Calculated properties

Q: What does GFN1-xTB (tight binding) give for intermetallic Nb₁₅V [Cmmm, orthorhombic] (+6.75% shear deformation between [001] and [100])?
A: The E_strain is 12.39 meV atom⁻¹ and the shearing stress (τ) is 3.579 GPa.

Task: estimate the r2SCAN result for intermetallic YCoNi₃Sn₆ [Cm, monoclinic].
Answer: cell length a 9.352 Å, unit-cell edge length b 9.474 Å, length of lattice vector c 6.685 Å, mass density 8.130 g cm⁻³, mean nearest-neighbour (NN) spacing 2.570 Å and cell angle beta (conventional cell) 134.4 deg

Q: What does r2SCAN give for manganese iron boride (MnFe₃B₄) [C2/c, monoclinic]?
A: The volume per atom is 8.2 Å^3/atom.

Q: What does PET-MAD-S 1.6 (machine-learned potential) give for TaWCN [P3m1, trigonal] (remark: doubtful: it relaxed to a cell whose proportions differ from the given one's by over 8%)?
A: The lowest zone-center optical phonon frequency (negative if imaginary) is 79.87 cm^-1.